crystal, symmetry, case, functional, remark, ΔEf [eV atom⁻¹]
Ag2B2SSe3, "P1, no. 1", ordered P1 structure with 50% unlike-atom pairs, r²SCAN, -, -0.18
Cd5Se4SnTe2, "Pmm2, no. 25", -, r²SCAN, -, -0.33
Ca2CdPBi, Cmc21, -, SCAN+rVV10, doubtful: it includes the strain energy of another functional's geometry, -0.90
Al5InP3Sb3, "P3m1, no. 156", -, PET-OMat-S (machine-learned potential), -, -0.25
Cr2Mo5, "C2/m, no. 12", -, GGA-PBEsol, -, 0.07
Cr5V3, "Im-3m, no. 229", -, HSE, doubtful: it includes the strain energy of another functional's geometry, 0.56
Fe2Pt3Co7, C2/m, -, SOGGA, doubtful: it includes the strain energy of another functional's geometry, -0.04
AgCuS6, "C2/m, no. 12", -, rev-vdW-DF2, -, -0.10
BiS3Sc2Y2, "Cmmm, no. 65", -, vdW-DF-cx, -, -1.89
AuCuS, "Cmcm, no. 63", -, r2SCAN+D4, doubtful: it includes the strain energy of another functional's geometry, -0.16
La4SbScSe2, "P2/m, no. 10", -, HSE, -, -1.23
UNiCu4, F-43m, -, GGA-PBEsol, -, 0.08
Ba2CoCuN2, "Pmmm, no. 47", -, r²SCAN, doubtful: two programs disagree under PBEsol, -0.46
Al2Co, "I4/mmm, no. 139", -, PET-OMat-S (machine-learned potential), -, -0.41
BaHLuTe2, "P4/mmm, no. 123", -, GGA-PBEsol, -, -1.21
Pb4CdSe3Te2, R-3m, -, r²SCAN, -, -0.58